Simulation summary

We ran r2SCAN with a full core hole on the mean spectrum of 8 random O atoms in amorphous gallium zinc oxide with an atomic Ga:Zn ratio of 1:1 (non-defective cell, melt-quench realization 2, spectrum broadened by 1 eV, photon energies calibrated using the experimental ZnO peak) (remark: not checked against measurements; a learned potential made the glass) and found that its σ_peak (O K-edge absorption, 1st of 2 peaks) is 0.99 Mb and its peak absorption cross section at the oxygen K edge (2nd peak out of 2) is 0.89 Mb.

When a single Mg adatom at a close-packed step of V(110) is calculated with transition-state theory on r2SCAN+rVV10 with PBEsol's prefactor (remark: this method missed its lab check on barriers; the search for paths was incomplete; a saddle lies slightly off the traced path; the program warned about an electronic state), the k_terrace per path for hopping (T = 25 °C) is 2.9e+10 s⁻¹ and the k_terrace per path for hopping (T = 100 °C) is 6.5e+10 s⁻¹.

We ran LAK on r2SCAN geometries on InAs (F-43m) with N on 6.25% of the As sites (1.1×10²¹ cm⁻³) (periodic array of neutral dopants, at the undoped r2SCAN+rVV10 lattice, no spin-orbit coupling) (remark: not checked against measurements) and found that its free carriers per dopant in the host bands is 0.00.

We ran r²SCAN on diffusion of the pair of substitutional Cl and a vacancy on Cu sites along the Σ5 (310)[001] symmetric tilt grain boundary in θ-CuAl2 (remark: not checked against measurements; a path might leave an antisite behind; a lower path may exist) and found that its migration activation energy E_a,m parallel to [1-30] is 2.58 eV.

When Te on Si's site next to Te on Si's site in diamond cubic Si [Fd-3m] (charge +1, spin 1/2, about C3v symmetry, nucleus: Si with 4 Si at 2.35 to 2.36 Å, 5.73 Å from the atom with the most spin, mean of 6 alike) is calculated with r2SCAN on HSE06 geometries (remark: probably depends on the cell's size), the net unpaired spin inside the atomic Voronoi polyhedron is 0.006 electrons.

When an ordered monolayer of the phosphonic acid C2H7O3P (R-PO(OH)2 → RPO3H* + H*, R = ethyl, H* on a surface anion) on bare (10-10) surface of AlN (areal density 3.24 nm⁻², 1-molecule supercell) is calculated with r2SCAN+rVV10 on rev-vdW-DF2 geometries (remark: not checked against measurements; protons moved, so the layer isn't quite the equation's product), the reaction energy per molecule relative to the uncoated surface and gas-phase molecules (negative = favorable) is -7.13 eV.

We ran transition-state theory on r2SCAN+rVV10 on the reaction AsH3(g) + CH3* → AsH2* + CH4(g) (exchange with a surface group; the molecule's H atom bonds to the surface group's C atom, and the rest of the molecule stays on the surface) at a surface Ga atom on otherwise clean GaSb(110) (a neighbouring Sb bears H, 1.58 nm² cell) (remark: not checked against measurements) and found that its log10 of the rate in s⁻¹ per unoccupied site for gas-phase reactant at 1 Torr crossing the barrier at 400 °C is -1.5, its log10 of the rate in s⁻¹ per unoccupied site for gas-phase reactant at 1 Torr crossing the barrier at 550 °C is -0.9, its log10 of the rate in s⁻¹ per unoccupied site for gas-phase reactant at 1 Torr crossing the barrier at 700 °C is -0.5, its log₁₀ of the first-order rate constant for reaction from the adsorbed state, in s⁻¹, at 400 °C is 3.9, its log₁₀ of the first-order rate constant for reaction from the adsorbed state, in s⁻¹, at 550 °C is 5.3 and its log₁₀ of the first-order rate constant for reaction from the adsorbed state, in s⁻¹, at 700 °C is 6.3.

When the N-N pair (N_O–N_O) in B4 ZnO (charge -1, Cs symmetry, local vibrational mode: the highest of 3, shared by the defect's N and N) is calculated with r²SCAN (remark: its lab check passed, but had no case like this; may lie within the host's longitudinal optical band), the harmonic frequency is 613 cm-1 and the harmonic LVM frequency (defect nitrogen pair as ¹⁵N¹⁵N instead of ¹⁴N¹⁴N) is 598 cm-1.

When gaseous GeH3(SiH3) (name: (silyl)germane) is calculated with binary-encounter-Bethe (BEB) theory on G0W0 levels//ωB97X-D3(BJ) (remark: this method missed its lab check), the peak electron-impact TICS is 9.70 Å².

When Ni 6-atom cluster supported on TiN(111) with a complete F layer occupying the next layer of N sites (putative global minimum, unreacted with the surface) is calculated with RPBE (remark: the same calculation in r2SCAN+rVV10 missed its lab check; a larger cell may hold a lower, longer shape; rests on an intact structure that is metastable against reacting with the surface; an idealized termination), the energy gain per atom on clustering of isolated adatoms (positive if clustering is favourable) is 1.44 eV, the single-atom removal energy, referenced to an isolated adatom on the surface is 2.39 eV, the E_f/atom, referenced to the bulk metal is 1.87 eV, the cohesive energy per atom of the adsorbed cluster, including its bonding to the surface, vs. free atoms (positive = bound) is 2.26 eV, the E_frag (4 + 2 atoms, fragments adsorbed) is 3.13 eV and the E_frag (3 + 3 atoms, fragments adsorbed) is 3.49 eV.

When an In-on-Zn substitution (In_Zn) in zinc-blende ZnS [F-43m, no. 216] is calculated with r2SCAN with HSE06 band edges (remark: a further charge may be stable; this method missed its lab check), the highest stable defect charge state is 1 e and the lowest charge state that is stable is 0.00 e.

When a single interstitial In atom in a-Ni60Nb40 (largest interstitial voids as initial sites, relaxed, arithmetic mean over sites) is calculated with RPBE on r2SCAN geometries (remark: not checked against measurements; a learned potential made the glass), the heat of solution relative to bulk In is 1.17 eV and the E_sol at the saddle point of the easiest hop, referenced to bulk In is 2.52 eV.

We ran HSE06 ΔSCF on r2SCAN geometries on the Al-Ge pair (Al_Y–Ge_Y) in cubic Y2O3 [Ia-3, no. 206] (charge -1, on the Y site with 6 O at 2.25 to 2.33 Å and the Y site with 6 O at 2.28 Å, atom: Ge with 3 O at 1.90 to 2.04 Å, part of the defect) (remark: such values missed their lab check) and found that its Ge 2p binding energy minus that of germanium substituting for yttrium in charge state +1 is -2.02 eV.

We ran DD-PBE0 on HSE06 geometries on the F-Zr pair (F_O–Zr_Al) in corundum (Al2O3) (charge -1, spin 1/2, about C1 symmetry, nucleus: Zr with 5 O at 2.06 to 2.37 Å and 1 F at 2.11 Å, part of the defect and with the most spin) and found that its net unpaired spin inside the atomic Voronoi polyhedron is 0.596 electrons.

We ran ωB97X-D3(BJ) on the product complex of the gas-phase ligand exchange WH2Br3 + AlH3 → WH3Br2 + AlH2Br (doublet) and found that its order of the additional bromine-aluminum bond between the two reacting species from Mayer analysis is 0.93, its Σq_Hirshfeld (atoms of reactant 1) is -0.13 e and its fragment spin population of reactant 1 is 0.96.

We ran r2SCAN+rVV10 on the reaction Hf-O + NH3 → Hf-NH2 + H-O of one molecule with one Hf-O bond in amorphous HfAl2O5 (at one 2.12 Å bond picked as typical, with the attacked Hf bonded to 6 O, and the leaving O to 2 Al and 1 Hf at angles of 117° and 132° to the bond) (remark: this method missed its lab check on reaction energies; a learned potential made the glass; other bonds change too; the search is unsure in glasses with a metal; the attacked bond doesn't fully break) and found that its change in Gibbs free energy on reaction at 1 bar per gaseous species and 25 °C is 2.45 eV, its change in Gibbs free energy on reaction at 1 bar per gaseous species and 400 °C is 3.10 eV and its change in Gibbs free energy on reaction at 1 bar per gaseous species and 900 °C is 3.93 eV.